Ag2AlBSe4 [I-4], (101) surface, ending in Se over B, from the bulk band edges / HSE06 / ionization potential: 6.28 eV
SrCo4O8 [C2/m], (001) surface, ending in half a plane of Sr over 4 O, from the bulk band edges / r2SCAN+U / ionization potential: 3.16 eV
monoclinic EuAl$_3$(BO$_3$)$_4$ (1 0 0) surface [C2, #5], O termination above a half-occupied layer of O, AlB, a half-occupied layer of O and O, from the bulk band edges / HSE06 / ionization potential: 8.09 eV
monoclinic MoTe$_2$O$_7$ (0 0 1) surface [P2$_1$/c, #14], O termination above MoO$_2$, from the bulk band edges / HSE06 / ionization potential: 8.54 eV
La2AgP2O [C2/m], (40-3) surface, ending in P over O, from the bulk band edges / HSE06 / ionization potential: 3.88 eV
HfZrO4 [P21], (001) surface, ending in O over O and Zr, from the bulk band edges / HSE06 / ionization potential: 8.56 eV
Ba2Ca(BO3)2 [C2/m], (001) surface, ending in Ba over 2 O, from the bulk band edges / HSE06 / ionization potential: 5.09 eV
BaHo2PdO5 [P4/mbm], (100) surface, ending in Ho over 2 O, from the bulk band edges / r²SCAN (remark: 4f levels left out) / ionization potential: 3.09 eV
NaCl-type SrO (1 0 0) surface, SrO termination above SrO, from the bulk band edges / HSE06 / ionization potential: 4.55 eV
monoclinic Na$_6$(PO$_4$)$_2$·H$_2$O (1 1 0) surface [C2/c, #15], a half-occupied layer of O termination above a half-occupied layer of O and H, from the bulk band edges / HSE06 / ionization potential: 7.33 eV
triclinic Cs$_4$B$_9$S$_9$ (0 0 1) surface [P$\bar{1}$, #2], Cs termination above S and Cs, from the bulk band edges / HSE06 / ionization potential: 5.07 eV
monoclinic LuCu$_2$O$_4$ (1 1 1) surface [C2/c, #15], O termination above Cu, from the bulk band edges / r²SCAN / ionization potential: 5.88 eV
tetragonal Ca$_3$Mn$_2$O$_6$ (1 0 1) surface [I4/mmm, #139], MnO termination above O, from the bulk band edges / HSE06 / ionization potential: 4.91 eV
α-Mg$_3$Bi$_2$ (0001) surface, a half-occupied layer of Mg termination above Bi, from the bulk band edges / r2SCAN+rVV10 / ionization potential: 3.75 eV
rhombohedral Al$_7$S$_{10}$ (11$\bar{2}$0) surface [R32, #155], 2 S termination above 2 Al, from the bulk band edges / HSE06 / ionization potential: 7.37 eV
CuFe2InSe4 [I-42m], (110) surface, ending in Se over 2 Fe, from the bulk band edges / r²SCAN / ionization potential: 5.05 eV
triclinic C$_{12}$H$_{24}$MgO$_2$ (0 0 1) surface [P$\bar{1}$, #2], H termination above H, H$_2$C, 3 H, C, H, H$_2$C, H, C, H$_2$C, C, O, MgO, HC, H$_2$C$_2$ and 2 H, from the bulk band edges / r2SCAN+rVV10 / ionization potential: 4.02 eV
orthorhombic GaIrS (0 1 1) surface [Pmn2$_1$, #31], a half-occupied layer of S termination above Ga and Ir, from the bulk band edges / r²SCAN / ionization potential: 5.58 eV
type-I clathrate Si [Pm-3n], (100) surface, ending in 2 Si over 4 Si, from the bulk band edges / r²SCAN / ionization potential: 5.48 eV [expt.: Si (diamond, Fd-3m): ionisation energy = 5.3 eV (single crystal, (100) face, clean 2x1 reconstructed surface)]
chalcopyrite BeSnAs$_2$ (1 0 1) surface, Sn termination above As, from the bulk band edges / r²SCAN / ionization potential: 4.98 eV
tetragonal SrAu$_2$O$_4$ (1 1 0) surface [I4$_1$/a, #88], a half-occupied layer of Au termination above O, from the bulk band edges / r²SCAN / ionization potential: 6.48 eV
triclinic BaCuO$_2$(O$_2$) [P$\bar{1}$, #2], (0 0 1) facet, O termination above BaO, from the bulk band edges / r²SCAN / ionization potential: 4.67 eV
monoclinic C$_4$H$_6$DyFO$_6$ (0 0 1) surface [C2/m, #12], a half-occupied layer of F termination above 2 H, from the bulk band edges / r2SCAN+rVV10 (remark: 4f levels left out) / ionization potential: 7.85 eV
C12H14N2NiO4 [C2/c], (10-1) surface, ending in half a plane of H over 0.5 H (out of C2H), half a plane of H, half a plane of N, half a plane of C, half a plane of CH, half a plane of H, half a plane of H, H, H, half a plane of CH, half a plane of C, half a plane of N, half a plane of H, C2H0.5 (out of C2H), O, half a plane of H and O, from the bulk band edges / r2SCAN+rVV10 / ionization potential: 5.49 eV
cubic YGaF$_6$ (1 1 0) surface [Fm$\bar{3}$m, #225], 2 F termination above YGaF$_2$, from the bulk band edges / HSE06 / ionization potential: 13.16 eV
rhombohedral Li$_8$PtO$_6$ (2$\bar{1}$$\bar{1}$3) surface [R$\bar{3}$, #148], Li termination above Li, Li and O, from the bulk band edges / r²SCAN / ionization potential: 4.09 eV
rhombohedral BaMn(CO$_3$)$_2$ (01$\bar{1}$2) surface [R$\bar{3}$, #148], O termination above C, O, O and BaMn, from the bulk band edges / r2SCAN+U / ionization potential: 6.34 eV
tetragonal MgZn$_3$Se$_4$ (1 1 0) surface [I$\bar{4}$2m, #121], Zn$_2$Se$_2$ termination above MgZnSe$_2$, from the bulk band edges / HSE06 / ionization potential: 6.59 eV
C7H7KO6S [P-1], (100) surface, ending in H2O2 over 2 H, from the bulk band edges / HSE06 / ionization potential: 7.38 eV
monoclinic Tl$_2$CO$_3$ (1 0 0) surface [C2/m, #12], Tl termination above Tl and CO$_3$, from the bulk band edges / HSE06 / ionization potential: 5.67 eV
monoclinic Zn$_2$WO$_4$ (1 1 0) surface [C2/c, #15], Zn termination above O, from the bulk band edges / HSE06 / ionization potential: 4.31 eV
orthorhombic YBO$_3$ (3 1 0) surface [Cmcm, #63], 2 B termination above 2 O, from the bulk band edges / r²SCAN / ionization potential: 6.92 eV